Simulation summary

formula  symmetry  system  functional  mean atomic volume [Å³ per atom]
NbNiAl  F-43m  -  TM  15.6
Ba2Nb2O7  C2/m  -  DFT (PBEsol)  20.0
In2Al2PAs3  P3m1  +1.2% biaxial strain in the (10-10) plane  PET-MAD-S 1.6 (machine-learned potential)  25.3
LaAuOS  Cmme  -  MACE-MPA-0 (machine-learned potential)  19.3
V2WRh  P4/mmm  -  HSE06 hybrid DFT  13.9
RbHS  I4/m  -  r2SCAN-L  22.3
Zr3Sc3Ru2Pd4  I4/mmm  -  DFT (PBEsol)  17.3
Sc3VO4Br4  Fmm2  at 1.5 GPa  r2SCAN+D3(BJ)  18.8